Calculated properties

At the PBE+D3(BJ) level, tetragonal In<sub>2</sub>AsP in P-4m2 (remark: doubtful) shows a Young's modulus (Hill average) of 72.58 GPa.